First-principles data

aragonite (calcium carbonate) by r2SCAN+rVV10 → self-trapped hole level depth 2.00 eV, E$_{ST}$ (hole) 0.76 eV
Mg$_{4}$Hg$_{3}$ZnSi$_{8}$P$_{16}$ (space group I-4) by r2SCANh → computed band gap in the presence of spin-orbit coupling 2.15 eV, crystallographic density D$_{x}$ 3.74 g/cm^3, formation energy with respect to competing phases 6 meV/atom